Simulation summary

- Zr8Rh2FeNi in P422, 1 + 1 superlattice: PET-OMat-S (machine-learned potential) E_form -0.40 eV per atom
- Mo2CoPt in I4/mmm: EAM (force field) cell volume per atom 14.7 Å3/atom
- Pd2AlSn in Pmc21, 1 + 1 superlattice: r²SCAN average distance from Al to its 6 nearest neighbors 2.644 Å
- MnCoFe2Al8 in P4/mmm, 1 + 1 superlattice: r²SCAN+SOC DOS near EF (about ±0.4 eV) 0.245 states/eV per atom, largest single-site spin moment (m_max) 2.480 μ_B, highest atom-resolved orbital moment mL in absolute value 0.029 μ_B
- IrRhCo8 in P21/m, 2 + 2 superlattice: r²SCAN net spin moment 1.64 μB/atom
- Hf6MnInBi in P-6: LDA DOS near EF (about ±0.4 eV) 0.961 states/eV per atom
- TiNbMoRu4Ag in P4mm, 2 + 2 superlattice: PET-MAD-S 1.6 (machine-learned potential) K0 198 GPa
- Hf2CoNi in Amm2: PET-OMat-S (machine-learned potential) K0 152 GPa